| Formula | Symmetry | Theory | Formation energy per atom [eV per atom] |
|---|---|---|---|
| AuIr | Pm-3m | SevenNet-0 (machine-learned potential) | 0.5 |
| Cd<sub>2</sub>Ge<sub>2</sub>N<sub>3</sub>Cl<sub>3</sub> | R3 | PET-OMAD-S (machine-learned potential) | -0.3 |
| Al<sub>6</sub>Co<sub>4</sub>Fe<sub>2</sub>Tm | Immm | GGA-PBE | -0.4 |
| ZnBe<sub>3</sub>S<sub>2</sub>Te<sub>2</sub> | R3m | vdW-DF-cx | -0.6 |